AbBcA BaCcB → AbBcA CbAaC sliding pathway of bilayer α-In₂Se₃ with its four-coordinate sides on the outside, at 8 GPa vertical pressure, sites listed from the bottom up, capitals for anions by rev-vdW-DF2 (remark: not checked against measurements; rough, as the gap is nearly or fully closed; a layer's own planes slip at some shifts, so it may keep its form only by symmetry; the stacking is a saddle in r2SCAN+rVV10 once the layers' own planes may shear) -> change in the electrostatic potential step (vacuum above minus below) -154.4 mV, switchable 2D polarization (half the magnitude of the change in the vertical dipole per area) 0.684 pC/m